orthorhombic V₂Rh₅Ge (space group Pbam) by r2SCAN -> states at the Fermi level 0.87 per eV per atom